Simulation summary

Crystal & Space group & Functional & Elastic modulus C13 [GPa] & Elastic modulus C33 [GPa] & Elastic modulus C44 [GPa] & Poisson's ratio (Hill) & Longitudinal acoustic velocity (polycrystalline average) [km s⁻¹] & Transverse wave speed cT in a polycrystalline solid [km s⁻¹] \\
\hline
LaInS₂ & R3̄m, no. 166 & DFT (PBEsol) & 32.14 & 65.53 & 22.36 & 0.296 & 3.861 & 2.077 \\
CdAlPS & R3m, no. 160 & DFT (PBEsol) & 47.41 & 140.1 & 26.48 & 0.317 & 5.514 & 2.856 \\